Calculated properties

Crystal; Space group; Functional; Average Fe Bader charge [e]; Average Rh Bader charge [e]; Average Ir Bader charge [e]
Fe3Rh2Ir4; C2/m; r2SCAN meta-GGA; 0.73; -0.15; -0.47